Relaxed structures from a DFT study of an adlayer of C2H5 on Al-terminated Ni2Al3(10-11)

They can include metastable forms and reference structures, such as a clean host or a free molecule. Learned potentials proposed many of the starting structures, and made any amorphous part.

A slab (Al60C14H35Ni30), relaxed in rev-vdW-DF2 with the first 50 atoms held:
139
Lattice="11.7163 0 0 -5.5533 10.3166 0 0 0 25" pbc="T T F"
Al 5.361 1.13 6
Al 1.908 3.193 6
Al -1.546 5.256 6
Al 6.716 7.32 6
Al 3.262 9.383 6
Al 2.685 0.572 6.107
Al 8.154 1.882 6.054
Al -0.769 2.635 6.107
Al 4.7 3.946 6.054
Al 7.493 4.698 6.107
Al 1.246 6.009 6.054
Al 4.039 6.762 6.107
Al -2.208 8.072 6.054
Al 0.585 8.825 6.107
Al 6.055 10.136 6.054
Ni 9.837 0.777 7.418
Ni 6.383 2.841 7.418
Ni 2.929 4.904 7.418
Ni -0.524 6.967 7.418
Ni -3.978 9.031 7.418
Ni 7.162 0.221 7.528
Ni 3.708 2.284 7.528
Ni 0.254 4.348 7.528
Ni -3.2 6.411 7.528
Ni 5.063 8.474 7.528
Al 2.598 0.427 8.839
Al -0.856 2.49 8.839
Al 7.407 4.553 8.839
Al 3.953 6.617 8.839
Al 0.499 8.68 8.839
Al 5.391 1.179 8.892
Al 8.184 1.932 8.946
Al 1.937 3.243 8.892
Al 4.73 3.995 8.946
Al -1.517 5.306 8.892
Al 1.276 6.059 8.946
Al 6.746 7.369 8.892
Al -2.178 8.122 8.946
Al 3.292 9.433 8.892
Al 6.085 10.185 8.946
Ni 7.074 0.074 10.257
Ni 3.62 2.138 10.257
Ni 0.166 4.201 10.257
Ni -3.287 6.264 10.257
Ni 4.975 8.328 10.257
Ni 0.945 1.582 10.366
Ni 9.207 3.645 10.366
Ni 5.753 5.708 10.366
Ni 2.299 7.771 10.366
Ni -1.155 9.835 10.366
Al 1.218 5.942 11.624
Al -2.245 8.01 11.608
Al 3.364 9.523 11.65
Al 6.016 10.081 11.626
Al 5.445 1.275 11.666
Al 8.088 1.815 11.731
Al 1.975 3.341 11.672
Al 4.666 3.86 11.731
Al -1.482 5.374 11.697
Al 6.788 7.434 11.699
Al 2.661 0.527 11.79
Al -0.81 2.575 11.801
Al 7.45 4.623 11.807
Al 4.008 6.702 11.798
Al 0.557 8.778 11.786
Ni 9.846 0.91 13.238
Ni 0.839 1.373 13.201
Ni 3.043 4.986 13.243
Ni -0.447 7.047 13.173
Ni 2.166 7.576 13.187
Ni -3.93 9.135 13.18
Ni -1.278 9.623 13.186
Ni 6.448 2.962 13.297
Ni 9.102 3.448 13.269
Ni 5.637 5.535 13.258
Al 3.107 9.46 14.223
Al 5.348 1.129 14.252
Al 2.062 3.085 14.258
Al -1.473 5.21 14.324
Al 6.689 7.343 14.325
Al -2.397 7.73 14.324
Al 1.113 5.668 14.362
Al 5.823 9.845 14.353
Al 2.651 0.439 14.714
Al -0.743 2.55 14.707
Al 7.509 4.713 14.712
Al 3.979 6.79 14.699
Al 0.485 8.723 14.711
Al 8.021 1.764 14.79
Al 4.646 3.827 14.785
H 0.292 0.35 16.569
C 2.894 0.208 16.711
C -0.439 2.418 16.704
C 7.683 4.711 16.726
H 1.19 6.401 16.702
C 3.888 7.242 16.68
H 3.172 8.08 16.747
H -2.295 8.363 16.668
C 0.533 8.502 16.72
H 8.483 0.278 16.764
C 8.068 1.305 16.777
C 4.435 3.931 16.793
H 3.929 0.527 16.923
H 0.487 2.979 16.909
H -1.855 4.962 16.877
H 7.61 3.654 17.013
H 2.346 4.592 16.968
H 5.619 8.532 16.992
H 5.907 0.986 17.074
H 2.569 2.843 17.079
H -0.515 6.624 17.118
H 1.456 8.988 17.071
C -0.317 0.993 17.241
H -1.227 2.962 17.246
H 5.051 3.119 17.202
H 4.892 4.861 17.156
H 6.792 5.187 17.155
H 3.392 6.407 17.198
C 0.481 7.069 17.238
H -3.933 8.801 17.176
C -2.88 9.114 17.242
H -0.282 9.087 17.168
H 10.424 0.505 17.348
H 2.26 0.913 17.265
H 8.835 1.914 17.277
H -2.789 6.417 17.27
C 3.021 3.808 17.351
C -2.787 5.321 17.355
H 5.92 6.845 17.428
C 5.155 7.637 17.436
C 6.802 1.303 17.636
H 6.589 2.3 18.044
H 0.187 0.939 18.223
H 0.76 6.986 18.304
H -2.558 8.989 18.292
H -2.692 5.075 18.428
H 6.891 0.619 18.497
H 2.992 3.873 18.454
H 4.949 7.875 18.495

A slab (Al60C14H35Ni30), relaxed in rev-vdW-DF2 with the first 50 atoms held:
139
Lattice="11.7163 0 0 -5.5533 10.3166 0 0 0 25" pbc="T T F"
Al 5.361 1.13 6
Al 1.908 3.193 6
Al -1.546 5.256 6
Al 6.716 7.32 6
Al 3.262 9.383 6
Al 2.685 0.572 6.107
Al 8.154 1.882 6.054
Al -0.769 2.635 6.107
Al 4.7 3.946 6.054
Al 7.493 4.698 6.107
Al 1.246 6.009 6.054
Al 4.039 6.762 6.107
Al -2.208 8.072 6.054
Al 0.585 8.825 6.107
Al 6.055 10.136 6.054
Ni 9.837 0.777 7.418
Ni 6.383 2.841 7.418
Ni 2.929 4.904 7.418
Ni -0.524 6.967 7.418
Ni -3.978 9.031 7.418
Ni 7.162 0.221 7.528
Ni 3.708 2.284 7.528
Ni 0.254 4.348 7.528
Ni -3.2 6.411 7.528
Ni 5.063 8.474 7.528
Al 2.598 0.427 8.839
Al -0.856 2.49 8.839
Al 7.407 4.553 8.839
Al 3.953 6.617 8.839
Al 0.499 8.68 8.839
Al 5.391 1.179 8.892
Al 8.184 1.932 8.946
Al 1.937 3.243 8.892
Al 4.73 3.995 8.946
Al -1.517 5.306 8.892
Al 1.276 6.059 8.946
Al 6.746 7.369 8.892
Al -2.178 8.122 8.946
Al 3.292 9.433 8.892
Al 6.085 10.185 8.946
Ni 7.074 0.074 10.257
Ni 3.62 2.138 10.257
Ni 0.166 4.201 10.257
Ni -3.287 6.264 10.257
Ni 4.975 8.328 10.257
Ni 0.945 1.582 10.366
Ni 9.207 3.645 10.366
Ni 5.753 5.708 10.366
Ni 2.299 7.771 10.366
Ni -1.155 9.835 10.366
Al 4.674 3.88 11.621
Al 1.209 5.947 11.61
Al -2.247 8.015 11.626
Al 3.371 9.531 11.643
Al 5.428 1.28 11.669
Al 8.117 1.8 11.727
Al 1.97 3.309 11.696
Al -1.475 5.369 11.702
Al 6.81 7.459 11.656
Al 5.993 10.074 11.717
Al 2.64 0.505 11.795
Al -0.815 2.561 11.809
Al 7.463 4.634 11.802
Al 4.009 6.712 11.783
Al 0.563 8.786 11.799
Ni 6.497 2.917 13.249
Ni 3.005 4.977 13.169
Ni 5.618 5.51 13.195
Ni -0.472 7.064 13.181
Ni 2.177 7.563 13.2
Ni -3.979 9.158 13.242
Ni -1.271 9.621 13.212
Ni 9.887 0.899 13.28
Ni 0.834 1.382 13.256
Ni 9.093 3.465 13.276
Al 5.55 0.994 14.25
Al 6.631 7.348 14.245
Al 3.039 9.508 14.202
Al 1.966 3.149 14.324
Al -1.572 5.274 14.331
Al 1.06 5.664 14.33
Al 4.556 3.58 14.355
Al -2.426 7.777 14.354
Al 2.71 0.512 14.694
Al -0.747 2.635 14.733
Al 7.427 4.705 14.705
Al 3.933 6.643 14.681
Al 0.504 8.659 14.746
Al 5.898 9.985 14.722
Al 8.104 1.803 14.824
H 4.349 8.944 16.381
H -1.79 8.653 16.633
C 5.132 9.699 16.595
C 2.806 0.303 16.699
H 10.121 0.313 16.746
C -0.449 2.532 16.742
H 4.606 4.395 16.725
C 7.417 5.117 16.697
H 1.228 6.369 16.746
C 4.06 6.526 16.695
C 0.796 8.52 16.747
H 5.809 0.871 16.827
C 7.802 1.771 16.837
H 6.797 6.024 16.82
H 0.008 1.542 16.88
H -3.543 8.596 16.924
H 1.824 8.891 16.923
H 5.785 2.625 17.025
H 1.457 3.553 16.982
H -2.437 6.22 16.966
H 5.029 6.964 16.974
H 3.67 0.886 17.058
C -2.629 9.165 17.147
H 1.922 0.775 17.159
H 8.321 0.873 17.214
H 6.862 4.321 17.215
H 2.946 4.724 17.24
H 3.303 7.174 17.164
C 6.346 1.717 17.292
H 10.296 2.48 17.257
H 8.301 2.627 17.314
H -2.281 4.485 17.288
C 3.969 5.118 17.277
H -0.402 6.781 17.305
C 0.646 7.117 17.322
H 0.144 9.217 17.295
C 0.448 3.55 17.431
H 0.062 4.575 17.353
C 8.758 5.346 17.392
H 6.343 8.356 17.855
C 5.806 9.315 17.913
H -2.429 9.044 18.228
H -5.184 10.075 18.239
H 4.311 5.07 18.326
H 6.246 1.581 18.384
H 1.005 7.032 18.364
H 0.584 3.323 18.504
H 8.644 5.541 18.473
H 5.059 9.213 18.719

A slab (Al60C16H40Ni30), relaxed in rev-vdW-DF2 with the first 50 atoms held:
146
Lattice="11.7163 0 0 -5.5533 10.3166 0 0 0 25" pbc="T T F"
Al 5.361 1.13 6
Al 1.908 3.193 6
Al -1.546 5.256 6
Al 6.716 7.32 6
Al 3.262 9.383 6
Al 2.685 0.572 6.107
Al 8.154 1.882 6.054
Al -0.769 2.635 6.107
Al 4.7 3.946 6.054
Al 7.493 4.698 6.107
Al 1.246 6.009 6.054
Al 4.039 6.762 6.107
Al -2.208 8.072 6.054
Al 0.585 8.825 6.107
Al 6.055 10.136 6.054
Ni 9.837 0.777 7.418
Ni 6.383 2.841 7.418
Ni 2.929 4.904 7.418
Ni -0.524 6.967 7.418
Ni -3.978 9.031 7.418
Ni 7.162 0.221 7.528
Ni 3.708 2.284 7.528
Ni 0.254 4.348 7.528
Ni -3.2 6.411 7.528
Ni 5.063 8.474 7.528
Al 2.598 0.427 8.839
Al -0.856 2.49 8.839
Al 7.407 4.553 8.839
Al 3.953 6.617 8.839
Al 0.499 8.68 8.839
Al 5.391 1.179 8.892
Al 8.184 1.932 8.946
Al 1.937 3.243 8.892
Al 4.73 3.995 8.946
Al -1.517 5.306 8.892
Al 1.276 6.059 8.946
Al 6.746 7.369 8.892
Al -2.178 8.122 8.946
Al 3.292 9.433 8.892
Al 6.085 10.185 8.946
Ni 7.074 0.074 10.257
Ni 3.62 2.138 10.257
Ni 0.166 4.201 10.257
Ni -3.287 6.264 10.257
Ni 4.975 8.328 10.257
Ni 0.945 1.582 10.366
Ni 9.207 3.645 10.366
Ni 5.753 5.708 10.366
Ni 2.299 7.771 10.366
Ni -1.155 9.835 10.366
Al 1.229 5.952 11.601
Al -2.257 8.017 11.621
Al 3.349 9.539 11.646
Al 5.441 1.282 11.654
Al 8.107 1.805 11.738
Al 1.98 3.34 11.657
Al 4.672 3.858 11.718
Al -1.463 5.38 11.668
Al 6.803 7.451 11.672
Al 5.988 10.068 11.723
Al 2.639 0.517 11.792
Al -0.806 2.572 11.806
Al 7.45 4.629 11.803
Al 4.022 6.707 11.809
Al 0.568 8.778 11.776
Ni 9.101 3.471 13.232
Ni 3.033 4.963 13.229
Ni -0.462 7.08 13.162
Ni 2.189 7.574 13.181
Ni -3.967 9.171 13.237
Ni -1.252 9.633 13.153
Ni 9.904 0.908 13.276
Ni 0.821 1.382 13.259
Ni 6.472 2.948 13.283
Ni 5.63 5.519 13.252
Al 5.462 1.069 14.228
Al 2.013 3.111 14.245
Al 3.302 9.367 14.22
Al -1.592 5.311 14.268
Al 1.078 5.685 14.29
Al 6.612 7.392 14.264
Al -2.41 7.812 14.353
Al 2.734 0.486 14.674
Al -0.773 2.662 14.735
Al 4.637 3.737 14.729
Al 7.478 4.713 14.719
Al 3.905 6.658 14.749
Al 0.557 8.731 14.679
Al 8.078 1.732 14.756
Al 5.941 10.017 14.801
H 0.264 4.239 16.43
H -1.468 4.348 16.523
H -2.071 8.383 16.54
C 3.17 0.236 16.642
H 2.171 2.86 16.623
C -0.63 3.619 16.587
H 5.05 7.835 16.607
H 8.586 0.244 16.706
H 10.838 1.067 16.716
C 8.215 1.288 16.729
C 4.258 3.554 16.721
C 7.625 4.669 16.739
H 5.304 6.117 16.731
H 1.159 6.351 16.704
C 4.508 6.878 16.676
C 0.67 8.486 16.681
C 11.53 0.212 16.755
H 4.241 0.478 16.752
H 0.799 0.677 16.898
H 2.349 4.597 16.917
H 4.682 2.585 17.024
H 8.307 3.837 16.967
H -0.559 6.694 16.974
H 1.677 8.833 16.969
H 9.056 1.861 17.145
C 2.797 3.618 17.141
H 6.644 4.338 17.107
H -3.693 8.864 17.08
C -2.633 9.138 17.14
H -2.643 6.235 17.236
C 0.455 7.064 17.186
H -0.025 9.168 17.19
H 6.12 0.929 17.257
H 2.647 0.955 17.288
H 4.811 4.31 17.297
H 7.389 6.762 17.341
C 8.061 5.907 17.518
C 7.032 1.37 17.689
H 6.793 2.408 17.956
C -0.568 3.128 18.04
C 3.724 6.881 17.99
H 2.998 7.704 18.036
H 4.549 9.45 18.017
C 5.609 9.74 18.014
H 6.198 8.82 18.145
H 0.294 2.467 18.209
H 2.651 3.428 18.22
H 3.175 5.948 18.164
H -2.292 8.966 18.178
H 0.629 6.958 18.271
H 10.251 2.579 18.361
H 7.231 0.826 18.63
H 8.072 5.723 18.608
H -0.461 3.992 18.719
H 4.411 7.013 18.844
H 11.325 0.039 18.917

A slab (Al60C16H40Ni30), relaxed in rev-vdW-DF2 with the first 50 atoms held:
146
Lattice="11.7163 0 0 -5.5533 10.3166 0 0 0 25" pbc="T T F"
Al 5.361 1.13 6
Al 1.908 3.193 6
Al -1.546 5.256 6
Al 6.716 7.32 6
Al 3.262 9.383 6
Al 2.685 0.572 6.107
Al 8.154 1.882 6.054
Al -0.769 2.635 6.107
Al 4.7 3.946 6.054
Al 7.493 4.698 6.107
Al 1.246 6.009 6.054
Al 4.039 6.762 6.107
Al -2.208 8.072 6.054
Al 0.585 8.825 6.107
Al 6.055 10.136 6.054
Ni 9.837 0.777 7.418
Ni 6.383 2.841 7.418
Ni 2.929 4.904 7.418
Ni -0.524 6.967 7.418
Ni -3.978 9.031 7.418
Ni 7.162 0.221 7.528
Ni 3.708 2.284 7.528
Ni 0.254 4.348 7.528
Ni -3.2 6.411 7.528
Ni 5.063 8.474 7.528
Al 2.598 0.427 8.839
Al -0.856 2.49 8.839
Al 7.407 4.553 8.839
Al 3.953 6.617 8.839
Al 0.499 8.68 8.839
Al 5.391 1.179 8.892
Al 8.184 1.932 8.946
Al 1.937 3.243 8.892
Al 4.73 3.995 8.946
Al -1.517 5.306 8.892
Al 1.276 6.059 8.946
Al 6.746 7.369 8.892
Al -2.178 8.122 8.946
Al 3.292 9.433 8.892
Al 6.085 10.185 8.946
Ni 7.074 0.074 10.257
Ni 3.62 2.138 10.257
Ni 0.166 4.201 10.257
Ni -3.287 6.264 10.257
Ni 4.975 8.328 10.257
Ni 0.945 1.582 10.366
Ni 9.207 3.645 10.366
Ni 5.753 5.708 10.366
Ni 2.299 7.771 10.366
Ni -1.155 9.835 10.366
Al 1.229 5.95 11.595
Al -2.26 8.021 11.62
Al 3.349 9.541 11.641
Al 5.444 1.281 11.657
Al 8.107 1.806 11.739
Al 1.978 3.339 11.66
Al 4.676 3.855 11.727
Al -1.462 5.384 11.661
Al 6.803 7.444 11.69
Al 5.991 10.064 11.728
Al 2.642 0.52 11.8
Al -0.804 2.568 11.799
Al 7.449 4.63 11.806
Al 4.02 6.697 11.796
Al 0.558 8.78 11.77
Ni 2.185 7.59 13.145
Ni 9.106 3.471 13.222
Ni 3.038 4.961 13.221
Ni -0.46 7.08 13.163
Ni -3.966 9.169 13.244
Ni -1.254 9.634 13.164
Ni 9.907 0.91 13.273
Ni 0.825 1.381 13.261
Ni 6.477 2.955 13.299
Ni 5.636 5.52 13.276
Al 5.425 1.097 14.235
Al 2.062 3.089 14.244
Al 3.329 9.357 14.21
Al -1.574 5.304 14.258
Al 1.098 5.698 14.28
Al 6.585 7.412 14.295
Al -2.421 7.792 14.346
Al 2.724 0.464 14.703
Al -0.763 2.667 14.702
Al 7.506 4.726 14.733
Al 3.912 6.696 14.693
Al 0.563 8.736 14.675
Al 8.076 1.719 14.752
Al 4.651 3.777 14.772
Al 5.942 10.021 14.827
H 0.455 4.146 16.378
H -1.231 4.534 16.396
C -0.532 3.676 16.515
H -2.081 8.331 16.548
H 10.778 1.136 16.628
H 1.21 6.36 16.612
C 3.138 0.182 16.672
H 8.558 0.169 16.667
C 8.216 1.222 16.718
H 2.28 2.837 16.728
C 7.823 4.574 16.736
C 3.949 6.966 16.689
C 0.691 8.495 16.682
C 11.513 0.324 16.754
H 4.204 0.436 16.804
C 4.346 3.589 16.776
H 8.476 3.69 16.805
H 0.751 0.858 16.875
H 5.979 7.726 16.853
H 3.479 7.938 16.919
H 4.829 2.634 17.033
H 5.849 5.972 17.005
H 1.667 8.906 16.985
H 9.08 1.752 17.144
H -2.331 6.062 17.13
H -0.46 6.682 17.101
H -3.719 8.793 17.058
C -2.66 9.074 17.145
H 6.877 4.256 17.198
H 2.411 4.538 17.192
H 3.32 6.208 17.177
C 0.567 7.062 17.187
H -0.054 9.126 17.185
H 2.596 0.883 17.322
H 6.117 0.922 17.273
C 2.908 3.562 17.283
H 4.898 4.356 17.336
C 5.354 6.912 17.264
C 8.444 5.695 17.568
C 7.052 1.316 17.7
H 7.789 6.569 17.655
H 6.859 2.354 18
C -0.614 3.253 17.986
H 4.653 9.416 18.03
C 5.607 9.96 18.078
H 0.162 2.517 18.236
H 0.882 6.948 18.24
H -2.343 8.892 18.188
H 10.132 2.818 18.266
H 2.842 3.264 18.346
H 5.385 7.017 18.363
H 6.378 9.25 18.409
H 7.248 0.739 18.62
H -0.457 4.132 18.636
H 8.679 5.357 18.593
H 11.058 0.394 18.881

A slab (Al60C16H40Ni30), relaxed in rev-vdW-DF2 with the first 50 atoms held:
146
Lattice="11.7163 0 0 -5.5533 10.3166 0 0 0 25" pbc="T T F"
Al 5.361 1.13 6
Al 1.908 3.193 6
Al -1.546 5.256 6
Al 6.716 7.32 6
Al 3.262 9.383 6
Al 2.685 0.572 6.107
Al 8.154 1.882 6.054
Al -0.769 2.635 6.107
Al 4.7 3.946 6.054
Al 7.493 4.698 6.107
Al 1.246 6.009 6.054
Al 4.039 6.762 6.107
Al -2.208 8.072 6.054
Al 0.585 8.825 6.107
Al 6.055 10.136 6.054
Ni 9.837 0.777 7.418
Ni 6.383 2.841 7.418
Ni 2.929 4.904 7.418
Ni -0.524 6.967 7.418
Ni -3.978 9.031 7.418
Ni 7.162 0.221 7.528
Ni 3.708 2.284 7.528
Ni 0.254 4.348 7.528
Ni -3.2 6.411 7.528
Ni 5.063 8.474 7.528
Al 2.598 0.427 8.839
Al -0.856 2.49 8.839
Al 7.407 4.553 8.839
Al 3.953 6.617 8.839
Al 0.499 8.68 8.839
Al 5.391 1.179 8.892
Al 8.184 1.932 8.946
Al 1.937 3.243 8.892
Al 4.73 3.995 8.946
Al -1.517 5.306 8.892
Al 1.276 6.059 8.946
Al 6.746 7.369 8.892
Al -2.178 8.122 8.946
Al 3.292 9.433 8.892
Al 6.085 10.185 8.946
Ni 7.074 0.074 10.257
Ni 3.62 2.138 10.257
Ni 0.166 4.201 10.257
Ni -3.287 6.264 10.257
Ni 4.975 8.328 10.257
Ni 0.945 1.582 10.366
Ni 9.207 3.645 10.366
Ni 5.753 5.708 10.366
Ni 2.299 7.771 10.366
Ni -1.155 9.835 10.366
Al 1.229 5.95 11.602
Al -2.258 8.022 11.609
Al 3.352 9.539 11.642
Al 5.446 1.279 11.658
Al 8.108 1.808 11.738
Al 1.973 3.335 11.673
Al 4.671 3.858 11.72
Al -1.466 5.381 11.671
Al 6.804 7.439 11.691
Al 5.987 10.067 11.722
Al 2.644 0.525 11.799
Al -0.806 2.574 11.808
Al 7.446 4.625 11.8
Al 4.017 6.704 11.807
Al 0.568 8.779 11.778
Ni -1.253 9.63 13.14
Ni 0.824 1.385 13.249
Ni 9.103 3.474 13.237
Ni 3.034 4.956 13.229
Ni -0.459 7.077 13.167
Ni 2.191 7.577 13.171
Ni -3.965 9.173 13.209
Ni 9.892 0.919 13.276
Ni 6.471 2.95 13.289
Ni 5.63 5.53 13.258
Al 5.414 1.086 14.236
Al 3.276 9.383 14.213
Al 2.053 3.073 14.265
Al -1.568 5.3 14.277
Al 1.092 5.68 14.29
Al 6.55 7.442 14.29
Al -2.438 7.786 14.322
Al 2.731 0.434 14.737
Al -0.761 2.655 14.745
Al 4.653 3.766 14.72
Al 7.489 4.744 14.697
Al 0.546 8.718 14.693
Al 8.064 1.749 14.769
Al 3.932 6.664 14.756
Al 5.925 10.031 14.782
H 0.239 4.285 16.434
H -1.864 9.153 16.385
H -1.501 4.303 16.548
C -0.625 3.62 16.599
H -3.601 9.283 16.628
C -2.679 9.883 16.58
C 11.531 0.281 16.713
H 2.151 2.933 16.715
C 4.282 3.426 16.68
C 7.609 4.885 16.714
C 3.65 7.057 16.723
H 3.636 8.164 16.706
C 0.618 8.67 16.712
H 8.593 0.39 16.819
H 0.73 0.888 16.801
H 10.712 1.012 16.76
C 8.203 1.425 16.762
H 4.556 2.367 16.802
H 2.604 6.776 16.929
H 0.513 6.472 16.971
H 7.702 7.057 17.033
H 1.664 8.898 16.973
H 9.026 2.051 17.137
H 8.159 3.997 17.061
H 2.49 4.643 17.058
H 6.58 4.761 17.077
H -2.447 6.253 17.081
H 0.044 9.526 17.094
C 2.869 3.621 17.211
H 6.104 1.098 17.282
H 4.994 3.976 17.309
C 8.21 6.131 17.355
C 0.162 7.408 17.445
H -0.935 7.343 17.473
C 7.009 1.557 17.703
H 5.601 6.741 17.684
H 6.765 2.607 17.911
C 4.53 6.613 17.891
H 6.533 8.842 17.931
C 5.839 9.696 17.938
C 3.119 0.197 17.951
H 4.061 0.762 17.997
H 4.823 9.287 18.015
C -0.52 3.128 18.05
H 4.365 5.561 18.149
H 2.31 0.889 18.229
H 0.381 2.522 18.212
H 2.789 3.394 18.289
H 10.338 2.523 18.375
H 8.159 6.099 18.458
H 0.515 7.385 18.491
H 7.196 1.062 18.672
H -0.46 3.996 18.731
H -2.389 9.741 18.739
H 4.306 7.198 18.799
H 6.029 10.258 18.87

A slab (Al60C16H40Ni30), relaxed in rev-vdW-DF2 with the first 50 atoms held:
146
Lattice="11.7163 0 0 -5.5533 10.3166 0 0 0 25" pbc="T T F"
Al 5.361 1.13 6
Al 1.908 3.193 6
Al -1.546 5.256 6
Al 6.716 7.32 6
Al 3.262 9.383 6
Al 2.685 0.572 6.107
Al 8.154 1.882 6.054
Al -0.769 2.635 6.107
Al 4.7 3.946 6.054
Al 7.493 4.698 6.107
Al 1.246 6.009 6.054
Al 4.039 6.762 6.107
Al -2.208 8.072 6.054
Al 0.585 8.825 6.107
Al 6.055 10.136 6.054
Ni 9.837 0.777 7.418
Ni 6.383 2.841 7.418
Ni 2.929 4.904 7.418
Ni -0.524 6.967 7.418
Ni -3.978 9.031 7.418
Ni 7.162 0.221 7.528
Ni 3.708 2.284 7.528
Ni 0.254 4.348 7.528
Ni -3.2 6.411 7.528
Ni 5.063 8.474 7.528
Al 2.598 0.427 8.839
Al -0.856 2.49 8.839
Al 7.407 4.553 8.839
Al 3.953 6.617 8.839
Al 0.499 8.68 8.839
Al 5.391 1.179 8.892
Al 8.184 1.932 8.946
Al 1.937 3.243 8.892
Al 4.73 3.995 8.946
Al -1.517 5.306 8.892
Al 1.276 6.059 8.946
Al 6.746 7.369 8.892
Al -2.178 8.122 8.946
Al 3.292 9.433 8.892
Al 6.085 10.185 8.946
Ni 7.074 0.074 10.257
Ni 3.62 2.138 10.257
Ni 0.166 4.201 10.257
Ni -3.287 6.264 10.257
Ni 4.975 8.328 10.257
Ni 0.945 1.582 10.366
Ni 9.207 3.645 10.366
Ni 5.753 5.708 10.366
Ni 2.299 7.771 10.366
Ni -1.155 9.835 10.366
Al 1.228 5.952 11.598
Al -2.258 8.019 11.622
Al 3.354 9.541 11.638
Al 5.439 1.283 11.657
Al 8.109 1.804 11.74
Al 1.979 3.339 11.657
Al 4.673 3.861 11.716
Al -1.464 5.381 11.669
Al 6.806 7.447 11.68
Al 5.99 10.067 11.726
Al 2.641 0.517 11.793
Al -0.805 2.572 11.807
Al 7.449 4.629 11.802
Al 4.023 6.711 11.81
Al 0.566 8.78 11.777
Ni 9.102 3.472 13.233
Ni 3.029 4.965 13.221
Ni -0.467 7.083 13.161
Ni 2.19 7.576 13.168
Ni -3.968 9.176 13.242
Ni -1.25 9.632 13.162
Ni 9.906 0.911 13.281
Ni 0.822 1.384 13.258
Ni 6.478 2.943 13.281
Ni 5.627 5.521 13.257
Al 5.485 1.056 14.232
Al 2.007 3.119 14.246
Al 3.286 9.376 14.204
Al -1.592 5.311 14.271
Al 1.076 5.691 14.281
Al 6.572 7.412 14.273
Al -2.425 7.807 14.351
Al 2.739 0.502 14.67
Al -0.771 2.664 14.738
Al 4.638 3.733 14.699
Al 7.476 4.718 14.714
Al 0.568 8.715 14.695
Al 8.088 1.74 14.773
Al 3.89 6.63 14.768
Al 5.936 10.021 14.814
H 0.314 4.223 16.417
H -1.412 4.381 16.527
H -2.049 8.461 16.539
C 3.186 0.307 16.64
C -0.595 3.627 16.585
H 3.852 8.311 16.587
H 8.601 0.27 16.731
H 4.252 0.573 16.747
H 10.834 1.069 16.747
H 2.237 2.965 16.682
C 4.314 3.682 16.696
C 7.628 4.688 16.731
C 4.163 7.251 16.691
H 5.265 7.337 16.735
C 0.655 8.468 16.702
C 11.548 0.232 16.761
C 8.226 1.313 16.75
H 0.927 6.295 16.786
H 0.81 0.726 16.857
H 2.408 4.714 16.921
H 8.392 3.934 16.979
H -0.752 6.799 16.96
H 1.688 8.707 17.008
H 4.788 2.763 17.071
H 6.684 4.262 17.091
H 4.867 4.516 17.149
H -3.654 8.931 17.127
H 9.063 1.893 17.165
C 2.867 3.744 17.161
H -2.801 6.38 17.249
C 0.28 7.083 17.22
C -2.595 9.211 17.155
H 0.028 9.227 17.191
H 2.648 1.029 17.272
H 6.123 0.979 17.269
H 7.194 6.771 17.264
C 7.922 5.976 17.496
C 7.043 1.39 17.712
H 6.825 2.425 18.007
C -0.527 3.142 18.04
C 5.71 9.761 18.043
H 2.595 6.623 18.111
C 3.68 6.763 18.06
H 6.228 8.792 18.097
H 0.336 2.482 18.206
H 2.754 3.591 18.25
H -2.223 9.048 18.184
H 4.636 9.556 18.158
H 0.379 6.992 18.317
H 10.293 2.596 18.368
H 4.149 5.816 18.355
H 7.232 0.818 18.637
H 7.895 5.823 18.59
H -0.414 4.01 18.714
H 3.947 7.501 18.836
H 11.572 0.023 18.931
